| Crystal | Case | Functional | Remark | ΔΦ_B for electrons (P away from electrode − P toward electrode) [eV] |
|---|---|---|---|---|
| MFM capacitor at V = 0 (film: Pca21 Hf0.5Zr0.5O2 (001), both electrodes: W (110)) | 8 cation planes thick, ordered alloy, bcc W strained to fit the film, abrupt single-domain model, polarization counted from cubic fluorite, with Ti in place of all the outermost cations at its top interface, at the bottom electrode | LDA on r2SCAN+rVV10 geometries | the same calculation in r2SCAN+rVV10 missed its lab check; includes any change in the interface's bonding | -0.43 |